compound, case, functional, remark, "common logarithm of the fraction of sites occupied by the intact molecule at equilibrium at 250 °C, disregarding reactions"
non-crystalline SiO2 with 4.1 surface OH groups per square nanometer, "bis(ethylbenzene)molybdenum adsorbed on a full inhibitor layer of bis(dimethylamino)dimethylsilane (bound by SiMe2(NMe2)2 + H* → SiC4H12N* + C2H7N; 2.1 per nm²), A = 1.45 nm², P = 10 Pa", transition-state theory on r2SCAN+rVV10, not checked against measurements; one patch of a glass that a learned potential made; the slab has a lower form; with estimated vibrations, -8.4